Calculated properties

At the r²SCAN level, tetragonal TiRh2Cu (space group #123) shows a bulk modulus of 220 GPa.
According to derived from HSE06, and from the study of self-trapping (r2SCAN, with the carrier's self-interaction removed), with any spin-orbit correction, scheelite-type zirconium orthogermanate has a calculated E_g (incl. any SOC shift) − small electron polaron level depth of 4.26 eV.
According to r2SCAN+U, CaMgGeO4 olivine has a shear modulus of 55 GPa and a Young's modulus (Y) of 139 GPa.
According to r2SCAN+rVV10, LaNiSb (space group P63/mmc) has an E_form of the lowest-energy stoichiometric antisite pair of 2.52 eV.
According to r2SCAN+rVV10, hexagonal YNi2Ga (space group #194) has a formation energy from the elements of -0.55 eV atom⁻¹.
At the r²SCAN level, hexagonal barium cobalt orthosilicate (space group #173) shows a shear modulus of 33 GPa and a Young's modulus (Y) of 87 GPa.
According to r2SCAN+rVV10, against HSE06's band edges, a substitutional Ge impurity at the Te site in tetragonal CdBe4Te5 (space group #119) has an acceptor ionisation energy (E_A − E_V) of 1.13 eV and a depth ΔE of the deepest defect level from the closer of E_c and E_v of 1.13 eV.
At the r²SCAN level, tetragonal Cs2AlHF4 (space group #123) shows a mass per unit volume of 3.71 g/cc, a decomposition energy ΔE_d (compound minus competing phases) of 34 meV per atom and a cohesive energy E_c of 4.20 eV atom⁻¹.
At the r2SCAN+rVV10 level, orthorhombic Ta3GeN (space group #63) shows a V/N of 14.2 A^3/atom.
At the r²SCAN level, the (0 0 1) surface plane of orthorhombic Nd3Te2 (space group #62) shows an E_surf of 0.70 J/m^2.
At the r²SCAN level, the (131) surface of Sc3SiS2 (space group C2/m) shows a work function Φ of 3.44 eV.
According to r2SCAN+U+rVV10, the (001) surface of LiNiO2 (space group C2/m) has an IP of 2.98 eV.
According to r²SCAN, the (2 1 0) surface plane of D03 Ta3W has a work function Φ of 4.11 eV.
At the r²SCAN level, hexagonal V3AsTe3 (space group #176) shows a calculated min. direct gap of 0.44 eV.
According to r²SCAN, SrZn2As2 (space group P-3m1) has an E_form of the lowest-energy stoichiometric antisite pair of 3.50 eV.
According to r²SCAN, Mo2Cr3C2 (space group C2/m) has a calculated band gap of 0.00 eV.
At the r²SCAN level, the (211) surface of Co2AlSi (space group Fm-3m) shows an E_surf of 2.39 J/m^2.
According to r²SCAN, La3AlC3 (space group P21/c) has a mass per unit volume of 6.10 g/cc, a decomposition energy ΔE_d (compound minus competing phases) of 207 meV per atom and a cohesive energy E_c of 5.63 eV atom⁻¹.
According to r²SCAN, monoclinic Ag2Al2Se3S (space group #5) has an ionisation energy of a hydrogen-like donor of 39.4 meV, an effective Bohr radius of a hydrogenic donor of 22.0 Å and a static relative permittivity ε_r screening a point charge of 8.3.
At the r²SCAN level, interstitial Li in Gd2W4O15 (space group P21/c) shows a single-atom lithium binding energy in the host of 0.93 eV, an insertion voltage for a single Li atom of 0.93 V, a ΔV on adding one Li atom of -3.0 Å3 and a change in total magnetic moment of the cell on adding one Li atom of 1 Bohr magnetons.
At the r²SCAN level, orthorhombic Ba2IrO5 (space group #62) shows a ΔE for O2 release of 3.08 eV per molecule and a first-stage gravimetric O2 release capacity of 2.1 %.
At the r2SCAN+rVV10 level, a neutral S vacancy in RbNdS2 (space group R-3m) (S-rich) shows a defect formation energy of 5.09 eV.
At the r²SCAN level, HoTi53C27N27 (space group P1) shows a V/N of 9.9 A^3/atom.
According to r²SCAN, hexagonal Zr6PdBi2 (space group #189) has a net spin moment of 0.00 μB per atom.